CsCaGeTe3 [P-31m], (0001) surface / r2SCAN+rVV10 / ionisation potential from a semi-local functional: 2.51 eV / CBM depth below vacuum (semi-local functional): 0.68 eV
wolframite-type InNbO₄, (010)-oriented surface / r2SCAN+rVV10 / ionisation potential from a semi-local functional: 7.25 eV / CBM depth below vacuum (semi-local functional): 3.45 eV
AlBiHf₂O₁₆Ti₄ [#13], (010)-oriented surface / r2SCAN+rVV10 / ionisation potential from a semi-local functional: 8.31 eV / CBM depth below vacuum (semi-local functional): 6.16 eV
FeMg₂Os₂Ru₃Si₈ [#2], (010)-oriented surface / r2SCAN+rVV10 (remark: about 0.6 eV less on a face of like energy) / ionisation potential from a semi-local functional: 4.36 eV / CBM depth below vacuum (semi-local functional): 4.05 eV
weberite-type La₃O₇Ta, (011)-oriented surface, against: InP / r2SCAN+rVV10 / ionisation potential from a semi-local functional: 5.99 eV / CBM depth below vacuum (semi-local functional): 1.84 eV
AlCuF₆ [#148], (011̄2)-oriented surface, atoms: as cut / r²SCAN / ionisation potential from a semi-local functional: 11.02 eV / CBM depth below vacuum (semi-local functional): 9.03 eV
AlNO₆Si₂Sr₂ [#113], (001)-oriented surface, atoms: as cut / r2SCAN+rVV10 / ionisation potential from a semi-local functional: 2.86 eV / CBM depth below vacuum (semi-local functional): -1.65 eV
Pb₃O₂(OH)₂·H₂O [#137], (101)-oriented surface, against: GaAs / r2SCAN+rVV10 / ionisation potential from a semi-local functional: 5.26 eV / CBM depth below vacuum (semi-local functional): 1.95 eV
HInO₂ [#31], (010)-oriented surface / r2SCAN+rVV10 (remark: about 1.2 eV more on a face of like energy) / ionisation potential from a semi-local functional: 5.56 eV / CBM depth below vacuum (semi-local functional): 2.88 eV
Li₂O₆SnTe [#146], (112̄0)-oriented surface / r2SCAN+rVV10 (remark: about 1.0 eV less on a face of like energy) / ionisation potential from a semi-local functional: 8.56 eV / CBM depth below vacuum (semi-local functional): 5.78 eV
InMoNbO₇ [#11], (101̄)-oriented surface / r2SCAN+rVV10 / ionisation potential from a semi-local functional: 8.54 eV / CBM depth below vacuum (semi-local functional): 6.24 eV
HgN₂O₆ [#137], (001)-oriented surface / r2SCAN+rVV10 / ionisation potential from a semi-local functional: 8.22 eV / CBM depth below vacuum (semi-local functional): 5.58 eV
Cs₂Cu₂GeO₆Ti [#11], (001)-oriented surface / r²SCAN / ionisation potential from a semi-local functional: 2.15 eV / CBM depth below vacuum (semi-local functional): 0.89 eV
As₂Ni₂O₇ [#147], (0001)-oriented surface / r2SCAN+rVV10 / ionisation potential from a semi-local functional: 9.34 eV / CBM depth below vacuum (semi-local functional): 7.96 eV
Ba3Ta2O8 [R-3m], (10-11) surface / r²SCAN (remark: about 1.9 eV more on a face of like energy) / ionisation potential from a semi-local functional: 5.05 eV / CBM depth below vacuum (semi-local functional): -0.17 eV
KLaO₄ [#12], (100)-oriented surface / r2SCAN+rVV10 / ionisation potential from a semi-local functional: 5.16 eV / CBM depth below vacuum (semi-local functional): 1.46 eV
IO₁₂SbZn₆ [#148], (112̄0)-oriented surface / r2SCAN+rVV10 / ionisation potential from a semi-local functional: 6.74 eV / CBM depth below vacuum (semi-local functional): 4.82 eV
Tl2Nb4O11 [P21/m], (100) surface, against: water / r²SCAN / ionisation potential from a semi-local functional: 5.91 eV / CBM depth below vacuum (semi-local functional): 3.22 eV
K₂LaNO₁₁Th₅ [#164], (011̄1)-oriented surface / r²SCAN (remark: a learned potential puts a cut that couldn't be used 0.15 J/m² lower) / ionisation potential from a semi-local functional: 4.10 eV / CBM depth below vacuum (semi-local functional): 0.90 eV
rutile ZnF2 [P42/mnm], (110) surface / r2SCAN+rVV10 / ionisation potential from a semi-local functional: 8.95 eV / CBM depth below vacuum (semi-local functional): 4.73 eV
CaHgO₁₄Ta₃Tl₃ [#166], (112̄0)-oriented surface / r2SCAN+rVV10 (remark: from the mean of two faces 0.5 eV apart; a learned potential puts a cut that couldn't be used 0.10 J/m² lower) / ionisation potential from a semi-local functional: 7.31 eV / CBM depth below vacuum (semi-local functional): 6.27 eV
GeMgO₆Te [#163], (112̄0)-oriented surface / r2SCAN+rVV10 / ionisation potential from a semi-local functional: 8.80 eV / CBM depth below vacuum (semi-local functional): 5.25 eV
RbAg2VO4 [I-42m], (100) surface, atoms: as cut / r2SCAN+rVV10 / ionisation potential from a semi-local functional: 5.88 eV / CBM depth below vacuum (semi-local functional): 4.21 eV
O₆SrTa₂ [#162], (101̄1)-oriented surface, against: SiC / r²SCAN (remark: about 2.2 eV less on a face of like energy) / ionisation potential from a semi-local functional: 7.57 eV / CBM depth below vacuum (semi-local functional): 2.59 eV